Simulation summary

We ran HISS on B_C (site 1 of 3) in monoclinic Ge2Si3C3 in #6 (1 in 12) and found that its density of electronic states g(E) within roughly 0.4 eV on either side of the Fermi level is 0.068 states/eV per atom. When Ga substituting for Au in Au2In3Sb in P-4m2 (1 in 8) is calculated with HSE06, the density of electronic states g(E) within roughly 0.4 eV on either side of the Fermi level is 0.325 states/eV per atom.